intermetallic SrAg2Sn2 (I4/mmm) / r2SCAN / magnetic moment per atom 0.0 μ_B/atom
Ba2Bi (I4/mmm) / a learned potential, on a structure that the potential relaxed and DFT didn't / equilibrium volume V_0 from ML force field relaxation only (no DFT relaxation) 47.94 Å3/atom / energy of formation ΔE_f from a machine-learned interatomic potential at the geometry optimized with that potential rather than DFT -0.763 eV atom⁻¹ / machine-learned force field energy above the hull of competing phases (MLFF-optimised geometry, not optimised by DFT) 190 meV per atom
potassium gold telluride (KAuTe) (Pmma) / rev-vdW-DF2 / ρ 5.64 g cm⁻³
intermetallic NaY2CuSn2 (P3m1) / PBEsol (remark: metallic, and in good metals electrons carry most of the heat) / Debye sound velocity 2.88 km s⁻¹ / maximum sound velocity over all directions 4.54 km s⁻¹ / min. single-crystal sound speed (all directions) 2.46 km s⁻¹ / acoustic impedance Z (polycrystal) 26.6 MRayl / minimum lattice thermal conductivity at 300 K (Cahill model) 0.62 W m-1 K-1